- the aqueous cleavage of the Si-Ge bond of SiH2(GeH3)-GeH3 (a cluster model of SiGe) by OH⁻, no further explicit waters, etchant at 1 mol/L, associative path: LC-ωPBE-D3(BJ)/SMD//B3LYP-D4 (remark: this method missed its lab check; the change with temperature is unreliable; with so few waters the barrier may be far off; ωB97M-V's barriers for Ge and SiGe are far above those from measured etch rates) log10 of the Eyring rate per bond in s⁻¹ (80 °C, 1 mol/L of etchant) 7.2
- Si(SiH₃)(OH)₂-H + OH⁻ + N(CH₃)₄⁺ (aq), Si-H bond cleavage (Si cluster), 3 additional explicit water molecules, 1 M preassociated etchant, associative pathway: ωB97M-V/C-PCM//B3LYP-D4 (remark: this method missed its lab check; the change with temperature is unreliable) log10 of the Eyring rate per bond in s⁻¹ (80 °C, 1 mol/L of preassociated etchant) 6.3
- Si-C bond oxidation of SiF₃-CH₂SiH₃ (cluster model for SiC or SiCO) by aqueous peroxyacetic acid, multistep oxidation in 1 M etchant with 3 extra explicit solvent waters: ωB97M-V/C-PCM//B3LYP-D4 (remark: this method missed its lab check; the change with temperature is unreliable; probably too high, as this functional overestimates saddles with a long O-O bond) log10 of the Eyring rate per bond in s⁻¹ (80 °C, 1 mol/L of etchant) -10.7
- aqueous-phase reaction in which peroxyacetic acid oxidizes the Ge-Ge bond of the germanium model cluster Ge(GeH₃)(OH)₂-GeH₃, multistep oxidation in 1 M etchant with 3 extra explicit solvent waters: r²SCAN-D4/SMD//B3LYP-D4 (remark: this method missed its lab check; B3LYP-D4 and ωB97M-V disagree, so the saddle may be misplaced; ωB97M-V's barriers for Ge and SiGe are far above those from measured etch rates) log10 of the Eyring rate per bond in s⁻¹ (25 °C, 1 mol/L of etchant) 1.5
- aqueous cleavage of the Si-Sb bond of SiH2(OH)-SbH2 (a cluster model of antimony-doped silicon) by acid hydrolysis with H3O⁺, 3 additional explicit H₂O, etchant at 1 mol L⁻¹, associative reaction path: ωB97M-V/C-PCM//B3LYP-D4 (remark: this method missed its lab check; the change with temperature is unreliable; probably too high, as the hydronium must stay beside the bond) log10 of the Eyring rate per bond in s⁻¹ (80 °C, 1 mol/L of etchant) -7.1, log10 of the Eyring rate per bond in s⁻¹ (160 °C, 1 mol/L of etchant) -4.9
- NH₃-promoted hydrolytic cleavage of the Si–N bond of Si(OSiH₃)₂(NH₂)-NHSiH₃ (a cluster representing silicon oxynitride) in water, 3 additional explicit H₂O, etchant at 1 mol L⁻¹, associative reaction path: r²SCAN-D4/SMD//B3LYP-D4 (remark: this method missed its lab check; the change with temperature is unreliable; probably overstates the barrier, as another protonated group would leave first; ωB97M-V's Si-N barriers are far below those from measured etch rates) log10 of the Eyring rate per bond in s⁻¹ (80 °C, 1 mol/L of etchant) 5.7
- aqueous hydrolysis of the B-N bond in the boron nitride cluster model B(OH)₂-NHBH₂, 3 additional explicit water molecules, pure water, associative mechanism: PBE0-D3(BJ)/SMD//B3LYP-D4 (remark: this method missed its lab check; a lower path may exist) log10 of the Eyring rate per bond in s⁻¹ (25 °C, in pure water) -3.7
- the aqueous cleavage of the Si-O bond of Si(OH)F2-OSiH3 (a cluster model of SiO2) by water, 4 further explicit waters, in pure water, associative path: DLPNO-CCSD(T)/CBS//B3LYP-D4 plus ωB97M-V/SMD solvation (remark: this method missed its lab check; the change with temperature is unreliable) log10 of the Eyring rate per bond in s⁻¹ (80 °C, in pure water) 2.7, log10 of the Eyring rate per bond in s⁻¹ (160 °C, in pure water) 2.7